Calculated properties

Formula  Functional  Remark  Result
in-plane Si diffusion in the Σ5 (310)/[001] symmetric tilt GB of BCC W  RPBE  the same calculation in r2SCAN missed its lab check  energy of the substitutional Si above the most stable state of Si there 0.08 eV; energy of the Si interstitial or interstitialcy above the most stable state of Si there 0.00 eV
Si diffusion in bulk fcc Ir  r2SCAN  this method missed its lab check  energy of the substitutional Si above the most stable state of Si there 0.00 eV; energy of the pair of substitutional Si and a vacancy on Ir sites above the most stable state of Si there 1.51 eV
Si diffusion in bulk hcp Ru  r2SCAN  this method missed its lab check  energy of the substitutional Si above the most stable state of Si there 0.00 eV; energy of the pair of substitutional Si and a vacancy on Ru sites above the most stable state of Si there 2.53 eV
Si GB diffusion, Σ5 (001) twist boundary in fcc Al  RPBE  the same calculation in r2SCAN missed its lab check  energy of the substitutional Si above the most stable state of Si there 0.00 eV; energy of the pair of substitutional Si and a vacancy on Al sites above the most stable state of Si there 0.43 eV; energy of the Si interstitial or interstitialcy above the most stable state of Si there 0.64 eV